DFT results

Within binary-encounter-Bethe (BEB) theory on Hartree-Fock orbitals with an ωB97M-V threshold, gaseous SiOF2 (name: difluorooxosilicon) (remark: not checked against measurements) is found to have a total electron-impact ionization cross section at 200 eV of 5.03 Å², a total electron-impact ionization cross section at 500 eV of 3.25 Å² and a total electron-impact ionization cross section at 1000 eV of 2.05 Å².

gaseous SiH3(CF3) (name: (trifluoromethyl)silane) was studied in binary-encounter-Bethe (BEB) theory on Hartree-Fock orbitals with an ωB97M-V threshold (remark: not checked against measurements), where its total electron-impact ionization cross section at 200 eV equals 6.86 Å², its total electron-impact ionization cross section at 500 eV equals 4.36 Å² and its total electron-impact ionization cross section at 1000 eV equals 2.74 Å².

Within binary-encounter-Bethe (BEB) theory on Hartree-Fock orbitals with an ωB97M-V threshold, gaseous BF3(OH2) (name: aquatrifluoroboron) (remark: not checked against measurements; its ionization threshold is unsure) is found to have a total electron-impact ionization cross section at 200 eV of 5.89 Å², a total electron-impact ionization cross section at 500 eV of 3.94 Å² and a total electron-impact ionization cross section at 1000 eV of 2.52 Å².

Within binary-encounter-Bethe (BEB) theory on Hartree-Fock orbitals with an ωB97M-V threshold, gaseous AlFCl2 (name: dichlorofluoroaluminium) (remark: not checked against measurements) is found to have a total electron-impact ionization cross section at 200 eV of 7.02 Å², a total electron-impact ionization cross section at 500 eV of 4.16 Å² and a total electron-impact ionization cross section at 1000 eV of 2.53 Å².

Within binary-encounter-Bethe (BEB) theory on Hartree-Fock orbitals with an ωB97M-V threshold, gaseous NbOCl3 (name: trichlorooxoniobium) (remark: not checked against measurements; Hartree-Fock's electronic state may differ from DFT's) is found to have a total electron-impact ionization cross section at 200 eV of 10.4 Å², a total electron-impact ionization cross section at 500 eV of 6.18 Å² and a total electron-impact ionization cross section at 1000 eV of 3.76 Å².

Within binary-encounter-Bethe (BEB) theory on Hartree-Fock orbitals with an ωB97M-V threshold, gaseous COF2 (name: carbonyl fluoride) (remark: not checked against measurements) is found to have a total electron-impact ionization cross section at 200 eV of 4.14 Å², a total electron-impact ionization cross section at 500 eV of 2.78 Å² and a total electron-impact ionization cross section at 1000 eV of 1.78 Å².

Within binary-encounter-Bethe (BEB) theory on Hartree-Fock orbitals with an ωB97M-V threshold, gaseous BH2(CF3) (name: (trifluoromethyl)borane) (remark: not checked against measurements) is found to have a total electron-impact ionization cross section at 200 eV of 5.86 Å², a total electron-impact ionization cross section at 500 eV of 3.83 Å² and a total electron-impact ionization cross section at 1000 eV of 2.43 Å².

Within binary-encounter-Bethe (BEB) theory on Hartree-Fock orbitals with an ωB97M-V threshold, gaseous GeF2Cl2 (name: dichlorodifluorogermane) (remark: not checked against measurements) is found to have a total electron-impact ionization cross section at 200 eV of 7.93 Å², a total electron-impact ionization cross section at 500 eV of 4.85 Å² and a total electron-impact ionization cross section at 1000 eV of 2.99 Å².

gaseous SiFCl3 (name: trichlorofluorosilane) was studied in binary-encounter-Bethe (BEB) theory on Hartree-Fock orbitals with an ωB97M-V threshold (remark: not checked against measurements), where its total electron-impact ionization cross section at 200 eV equals 9.10 Å², its total electron-impact ionization cross section at 500 eV equals 5.39 Å² and its total electron-impact ionization cross section at 1000 eV equals 3.27 Å².

gaseous BH(OH)2 (name: dihydroxyborane) was studied in binary-encounter-Bethe (BEB) theory on Hartree-Fock orbitals with an ωB97M-V threshold (remark: not checked against measurements), where its total electron-impact ionization cross section at 200 eV equals 4.70 Å², its total electron-impact ionization cross section at 500 eV equals 2.91 Å² and its total electron-impact ionization cross section at 1000 eV equals 1.80 Å².

gaseous WF5(NCO) (name: pentafluoro(isocyanato)tungsten) was studied in binary-encounter-Bethe (BEB) theory on Hartree-Fock orbitals with an ωB97M-V threshold (remark: not checked against measurements; Hartree-Fock's electronic state may differ from DFT's), where its total electron-impact ionization cross section at 200 eV equals 10.5 Å², its total electron-impact ionization cross section at 500 eV equals 7.04 Å² and its total electron-impact ionization cross section at 1000 eV equals 4.51 Å².

gaseous SiH2F2 (name: difluorosilane) was studied in binary-encounter-Bethe (BEB) theory on Hartree-Fock orbitals with an ωB97M-V threshold (remark: not checked against measurements), where its total electron-impact ionization cross section at 200 eV equals 4.31 Å², its total electron-impact ionization cross section at 500 eV equals 2.75 Å² and its total electron-impact ionization cross section at 1000 eV equals 1.73 Å².